{"compound": "Mo(NH2)I4* → Mo(NH)I4* + H* on the Mo/N-terminated β-Mo2N(001) surface", "method": "rev-vdW-DF2", "r(N···H) of the scissile bond in the transition structure [angstrom]": 1.50, "ν_imag of the transition state (magnitude, slab frozen) [cm^-1]": 1194, "net atomic Bader charges summed over the adsorbate in the transition state [e]": -1.23, "zero-point vibrational energy correction to the forward reaction barrier [eV]": -0.24}